First-principles data

Task: estimate the r²SCAN+D3(BJ) result for monoclinic TiBr₂Cl₂ (space group C2).
Answer: formation energy -1.71 eV per atom

Q: What does r²SCAN+D3(BJ) give for NbMoS2Se2 (space group Pm)?
A: The formation energy is -1.01 eV per atom.

Q: What does SevenNet-l3i5 (machine-learned potential) give for monoclinic MgZn₃Ge₄O₁₂ (space group C2)?
A: The formation energy is -1.70 eV per atom.

Task: estimate the DFT-PBEsol result for monoclinic NiRh₂Te₄ (space group Cm) (remark: doubtful).
Answer: formation energy -0.35 eV per atom